compound; symmetry; case; method; result
CsCl-type iron monosilicide; -; +3% (001) biaxial strain, out-of-plane dimension fixed; HISS; "total energy per atom referenced to zero strain 39.88 meV/atom; average in-plane stress (tensile positive) 20.55 GPa"
3C-SiC; F-43m; +2.25% shear strain between [110] and [001]; DFT (r2SCAN); "total energy per atom referenced to zero strain 4.289 meV/atom; stress in shear 5.919 GPa"
Ga2NP; R3m; +3% biaxial strain in the (0001) plane, other dimensions held; HISS; "total energy per atom referenced to zero strain 25.26 meV/atom; average in-plane stress (tensile positive) 8.088 GPa"
Na3WO3F3; R3; -1.2% uniaxial strain along [0001]; PET-MAD-S 1.6 (machine-learned potential); "total energy per atom referenced to zero strain 0.340 meV/atom; σ (uniaxial, tension positive) -0.716 GPa"